W3Hf on amorphous ZrO2 | DFT (r2SCAN) (remark: a learned potential made the glass) | work function of the parted electrode: 3.89 eV | unrelaxed work of separation: 3.69 J/m²
Ta3Pt on amorphous ZrO2 | DFT (r2SCAN) (remark: a learned potential made the glass) | work function of the parted electrode: 4.09 eV | unrelaxed work of separation: 3.90 J/m²
a-HfO2 with an Ir3Au overlayer | DFT (r2SCAN) (remark: a learned potential made the glass) | work function of the parted electrode: 4.99 eV | unrelaxed work of separation: 1.01 J/m²
a-Al2O3 with a MgTi overlayer | DFT (r2SCAN) (remark: a learned potential made the glass) | work function of the parted electrode: 3.40 eV | unrelaxed work of separation: 1.74 J/m²
Al on amorphous HfSiO4 | DFT (r2SCAN) (remark: a learned potential made the glass) | work function of the parted electrode: 4.14 eV | unrelaxed work of separation: 1.37 J/m²
LaSr on amorphous Al2O3 | DFT (r2SCAN) (remark: a learned potential made the glass) | work function of the parted electrode: 2.54 eV
a-ZrO2 with a CuTa overlayer | DFT (r2SCAN) (remark: a learned potential made the glass) | work function of the parted electrode: 4.13 eV | unrelaxed work of separation: 2.01 J/m²